{"compound": "BaLaAlO4", "space_group": "Pnma", "method": "a calculation of effective masses (r²SCAN on HSE06's structure, without spin-orbit coupling)", "remark": "or more", "effective hole mass m_h* along the direction of largest mass [m₀]": 50}
{"compound": "α-Mg₃N₂", "method": "r2SCAN", "effective hole mass m_h* along the direction of largest mass [m₀]": 4.39, "splitting between the top two valence bands at the VBM [eV]": 0.06, "smallest energy separation to the next band among states near the valence band maximum [eV]": 0.00, "splitting between the spin-up and spin-down valence band maxima [eV]": 0.00}
{"compound": "Pb₃O₂(OH)₂·H₂O", "space_group": "P4₂/nmc", "method": "r2SCAN", "remark": "or more", "effective hole mass m_h* along the direction of largest mass [m₀]": 50}
{"compound": "ordered Cs₁.₅K₀.₅TeO₃", "space_group": "P321", "method": "r2SCAN", "effective hole mass m_h* along the direction of largest mass [m₀]": 4.60, "splitting between the top two valence bands at the VBM [eV]": 0.21, "smallest energy separation to the next band among states near the valence band maximum [eV]": 0.00, "splitting between the spin-up and spin-down valence band maxima [eV]": 0.00}
{"compound": "TlHo₂(AsO₄)₃", "space_group": "I4₁/a", "method": "r²SCAN+rVV10", "remark": "or more", "effective hole mass m_h* along the direction of largest mass [m₀]": 50}
{"compound": "tetragonal inverse spinel Zn₂GeO₄", "method": "r²SCAN+rVV10", "remark": "or more", "effective hole mass m_h* along the direction of largest mass [m₀]": 50}
{"compound": "SrSnF₆", "space_group": "P3̄1c", "method": "r2SCAN", "remark": "or more", "effective hole mass m_h* along the direction of largest mass [m₀]": 50}
{"compound": "KY₂AuO₄", "space_group": "P3̄m1", "method": "r2SCAN", "remark": "or more", "effective hole mass m_h* along the direction of largest mass [m₀]": 50}
{"compound": "ZnAl₂As₂Te", "space_group": "Cmc2₁", "method": "r2SCAN", "effective hole mass m_h* along the direction of largest mass [m₀]": 1.17, "splitting between the top two valence bands at the VBM [eV]": 0.06, "smallest energy separation to the next band among states near the valence band maximum [eV]": 0.01, "splitting between the spin-up and spin-down valence band maxima [eV]": 0.00}
{"compound": "Mg₃Be₈Al₆Ge₂N₁₆", "space_group": "P3̄m1", "method": "r2SCAN", "remark": "or more", "effective hole mass m_h* along the direction of largest mass [m₀]": 50}